Simulation summary

We ran MACE-MPA-0 (machine-learned potential) on the Nb-Mo-Ni compound NbMoNi₆ (space group P6̄m2) (P = 2.5 GPa) and found that its volume is 12.0 Å^3/atom.

When hcp lutetium (ε_biax = +1% in the (0001) plane) is calculated with GGA-PBEsol, the electronic density of states near the Fermi level (within about 0.2 eV) is 1.580 states/eV per atom, the mean Fermi speed is 3.341 10⁵ m/s, the strain energy per atom is 1.670 meV per atom and the average in-plane stress (tensile positive) is 1.157 GPa.

When ordered Ta₀.₄Nb₀.₆N (space group P6̄m2) (ε_biax = +0.8% in the (0001) plane) is calculated with DFT-LDA (remark: doubtful), the electronic density of states near the Fermi level (within about 0.2 eV) is 0.092 states/eV per atom.

When TcN (technetium mononitride) (space group Pm3̄m) is calculated with GGA-PBE, the formation energy is -0.07 eV atom⁻¹.